Calculations on the (010) facet of LaIn₇Ga₁₆N₂₄ in Pm with r²SCAN yield a surface energy of 1.5 J/m². With r²SCAN, we obtain for the (112̄0) facet of Mg₄Zn₃O₇ in P6₃ a surface energy of 1.3 J/m². With r²SCAN, we obtain for Cu₂S in P3₁21 (treated as non-magnetic) a calculated band gap of 0.4 eV. Experiment gives Cu2S (chalcocite, P21/c) a band gap of 1.2 eV (direct). With r²SCAN+U, we obtain for LuCoO₃ in P6₃cm (remark: the magnetic order is undecided) a largest atomic moment of 1.89 μB, a magnetisation of 0.00 T, a size of the spin polarisation at Fermi level of 0.00 % and a lead of parallel spins over the best other order of 0.0 meV per magnetic atom. Calculations on Zr3C2Po in P63/mmc with r²SCAN yield a density of 8.27 g/cm³, an energy above competing phases of 51 meV/atom, a cohesive energy of 6.61 eV/atom and a states at Fermi level of 0.24 per eV per atom. Calculations on Rh2Ga3As4 in P-4m2 with r²SCAN+rVV10 (remark: the magnetic order is undecided) yield a net moment of 0.1 μB per atom. Calculations on Rh₃SbTe₂ in Cmcm with r²SCAN+rVV10 yield an energy of formation of -0.4 eV per atom. With r²SCAN, we obtain for the (101̄3) facet of ZrVZn₄ in P6₃mc a surface energy of 1.8 J/m².